Hf2ZrTiO8 (P2/m) (+1.5% uniaxial strain along [001], other dimensions held) was studied in hybrid DFT (HSE06), where its computed smallest direct gap equals 3.922 eV.
ZrCrN$_{2}$ (P$\bar{6}$, hexagonal) was studied in SevenNet-l3i5 (machine-learned potential), where its volume equals 11 Å³ per atom.
Within DFT (PBE), AlGaPAs (P$\bar{4}$m2, tetragonal) is found to have a computed band gap of 1.2 eV.
Within PET-OMat-S (machine-learned potential), HfWO5 (I4mm) (remark: without LO-TO splitting) is found to have a highest zone-center phonon of 991 cm⁻¹.
Within PBE+D3(BJ), ScB$_{7}$N$_{8}$ (Cmm2, orthorhombic) is found to have a volume of 9 Å³ per atom.
Li2CaI4 (P-42m) was studied in DFT (PBE) (remark: without LO-TO splitting), where its highest zone-center phonon equals 289 cm⁻¹.
TaReS2Te2 (P3m1) (+1.5% biaxial strain in the (0001) plane, other dimensions held) was studied in r2SCAN+rVV10, where its density of states within about 0.2 eV of the Fermi level equals 0.784 states/eV per atom.
FeIrP (Amm2, orthorhombic) (ε$_{biax}$ = -1% in the (001) plane) was studied in DFT (PBE), where its lattice constant a equals 3.630 Å, its lattice constant b equals 10.41 Å, its lattice constant c equals 6.062 Å, its density equals 12.13 g/cm³, its mean distance to the nearest neighbour equals 2.256 Å and its shortest distance from Ir to its first shell of neighbours equals 2.261 Å.
Within rSCAN, IrMoO5 (Amm2) (+2.4% biaxial strain in the (001) plane) is found to have a computed band gap of 0.0 eV.
Within rev-vdW-DF2, fcc nickel is found to have a magnetic moment of 0.6 μB per atom. When it is measured, the saturation moment per atom is 0.62 μB (ground state).
Hf$_{2}$ZrTaSe$_{8}$ (P2/m, monoclinic) (+1% uniaxial strain parallel to [010]) was studied in DFT (r2SCAN), where its computed band gap equals 0.0 eV.
MgZn$_{2}$O$_{3}$ (P3m1, trigonal) was studied in DFT (PBEsol), where its electron effective mass equals 0.21 electron masses.
GeSSe (P3m1, trigonal) (+1% uniaxial strain parallel to [1$\bar{1}$00]) was studied in PBE+D3(BJ), where its lowest optical phonon at the zone centre (negative if imaginary) equals 146.0 cm⁻¹.
Within CHGNet 0.3.0+D3(BJ) (machine-learned potential), GaAl2P2As (Imm2) is found to have a lowest optical phonon at the zone centre (negative if imaginary) of 83.54 cm⁻¹.
Within PET-OMat-S+D3(BJ) (machine-learned potential), In$_{3}$GaS$_{4}$ (P3m1, trigonal) is found to have an elastic constant C44 of 8.86 GPa and a Poisson's ratio (Hill average) of 0.277.
Within PET-OMat-S (machine-learned potential), Ge$_{4}$Sn (I$\bar{4}$m2, tetragonal) is found to have a lowest optical phonon at the zone centre (negative if imaginary) of 45.61 cm⁻¹.